DFT results

PBE gives Co2GeSi [P4/mmm] a formation enthalpy of -0.22 eV/atom. PBE predicts that Lu5Fe19C6 [P6/mmm] has a formation enthalpy of -0.15 eV/atom. LAK gives HfTi3Si2Ge2 [Pm] (remark: doubtful: it includes the strain energy of another functional's geometry) a formation enthalpy of -0.63 eV/atom. PBE+U gives Ca5Mn4O12 [P-62m] a formation enthalpy of -2.59 eV/atom. PBE gives Ni2GeSi [P21] a formation enthalpy of -0.26 eV/atom. RPBE gives Mn2FeNi3 [Pmmm] (remark: doubtful: it includes the strain energy of another functional's geometry) a formation enthalpy of -0.03 eV/atom. MS2 gives CaCo2O4 [Cmcm] (remark: doubtful: it includes the strain energy of another functional's geometry) a formation enthalpy of -1.97 eV/atom. PET-MAD-S 1.6 (machine-learned potential) gives anti-NiAs-type NbN a formation enthalpy of -1.33 eV/atom. When NbN (hexagonal) is measured, the formation enthalpy is -56.8 kcal/mol. PBEsol predicts that Ru4AlGaO8 [F-43m] has a formation enthalpy of -1.14 eV/atom. PBE gives GeH [P4_2/mmc] a formation enthalpy of 0.55 eV/atom. PBE predicts that Ta4NiP [P4/mcc] has a formation enthalpy of -0.47 eV/atom. RPBE gives BaAl2HfO6 [R32] (remark: doubtful: it includes the strain energy of another functional's geometry) a formation enthalpy of -2.84 eV/atom. PBE predicts that MgMn2O4 [Fddd] has a formation enthalpy of -2.01 eV/atom. PBEsol predicts that H2TaNbO6 [R3] (remark: doubtful: it includes the strain energy of another functional's geometry) has a formation enthalpy of -2.15 eV/atom. PET-OMat-S (machine-learned potential) gives Ni4HCl [P2/m] a formation enthalpy of 0.16 eV/atom. r2SCAN+D3(BJ)-ATM+SOC gives Sb3B5N8 [P3m1] (remark: doubtful: it includes the strain energy of another functional's geometry) a formation enthalpy of 0.13 eV/atom. PBEsol gives GeZnSi2O6 [R3] a formation enthalpy of -2.17 eV/atom. PET-OMat-S (machine-learned potential) gives Rb5Cd2As3 [I4/mmm] a formation enthalpy of -0.17 eV/atom. PBEsol predicts that a sheet of HfSe2 has a formation enthalpy of -1.31 eV/atom. MACE-MPA-0 (machine-learned potential) predicts that SrMgO2 [P4/mmm] has a formation enthalpy of -2.50 eV/atom. PBEsol+D3 predicts that Cu3Pb [P-6m2] (remark: doubtful: it includes the strain energy of another functional's geometry) has a formation enthalpy of 0.40 eV/atom. LAK predicts that PdCuSnBi [P3m1] (remark: doubtful: it includes the strain energy of another functional's geometry) has a formation enthalpy of 0.01 eV/atom. PBE+U predicts that LiAgFeO2 [C2/c] has a formation enthalpy of -1.29 eV/atom. PBEsol predicts that Mg2Zn2S3Se [P3m1] has a formation enthalpy of -1.06 eV/atom. MACE-MPA-0+D3(BJ) (machine-learned potential) gives In4As3P [P-43m] a formation enthalpy of -0.18 eV/atom. LAK gives W2MoReSe8 [P3m1] (remark: doubtful: it includes the strain energy of another functional's geometry) a formation enthalpy of -0.39 eV/atom. LDA gives Cs2LiSbCl6 [P4/mmm] a formation enthalpy of -1.71 eV/atom. SevenNet-0 (machine-learned potential) predicts that SnGe3Se2Te2 [Pm] (remark: doubtful: it includes the strain energy of another functional's geometry) has a formation enthalpy of -0.21 eV/atom. PBEsol predicts that PbSrZr2O6 [Amm2] has a formation enthalpy of -2.93 eV/atom. PBE gives CuSc [Cmcm] (remark: doubtful: it includes the strain energy of another functional's geometry) a formation enthalpy of -0.25 eV/atom. r2SCAN predicts that HfTiS4 [Cmmm] has a formation enthalpy of -1.54 eV/atom. PET-OMat-S (machine-learned potential) gives Fe4C [Pm-3m] a formation enthalpy of 0.10 eV/atom.